compound  system  method  remark  smallest-magnitude ¹¹⁹Sn A-tensor principal component [MHz]  intermediate-magnitude principal value of the ¹¹⁹Sn hyperfine tensor [MHz]  largest-magnitude ¹¹⁹Sn A-tensor principal component [MHz]
m-HfO2  Sn–Lu complex (Sn_Hf–Lu_Hf), charge +1, spin 1, about C1 symmetry, nucleus: Sn with 6 O at 2.00 to 2.14 Å, part of the defect, 4.49 Å from the atom with the most spin  HSE06  the isotropic part lacks core polarization  51.1  52.3  61.5